Calculated properties

bare Ni(111), surface Ni atom (bonded to H and 9 Ni, and to Si of the adsorbate; 0.1 Å above the adsorbate-free surface's top heavy atom; one of 3 alike) beside the adsorbed product of the step SiH4 → SiH3* + H*, coverage 1.20 per nm² | RPBE ΔSCF on r2SCAN+rVV10 geometries (remark: its lab check passed, but had no case like this; its calibration, in a metal, may not carry over; the product may have lower forms; about the mean of a spin-split line) | BE(Ni 2p3/2) relative to the Fermi edge with single-line experimental calibration 852.52 eV
bare NiSi(010), in the setting Pnma, whose b is the shortest axis, surface Ni atom (bonded to 4 Si, and to F of the adsorbate; 0.1 Å above the adsorbate-free surface's top heavy atom) beside intact adsorbed SF4, coverage 0.89 per nm² | RPBE ΔSCF on r2SCAN+rVV10 geometries (remark: its lab check passed, but had no case like this; the thin slab distorts; the surface is metastable, as it has a lower form; its calibration, in a metal, may not carry over; at best metastable, as a reacted form is lower) | BE(Ni 2p3/2) relative to the Fermi edge with single-line experimental calibration 852.76 eV
Ru(0001), with a quarter layer of O in hcp hollows (2×2), Ni atom (bonded to 4 C, and to 3 Ru of the surface) of intact adsorbed NiCp2, coverage 0.99 per nm² | PBEsol ΔSCF on r2SCAN+rVV10 geometries (remark: its lab check passed, but had no case like this; partly dissociated, with a bond stretched by over 18%; its calibration, in a metal, may not carry over; less sure for a transition metal in a compound) | BE(Ni 2p3/2) relative to the Fermi edge with single-line experimental calibration 851.82 eV